First-principles data

monoclinic Pb2Ti3O8 (space group #12) by r2SCAN+rVV10 -> separation between the self-trapped electron level and the bottom of the conduction band 0.97 eV, electron self-trapping energy 0.34 eV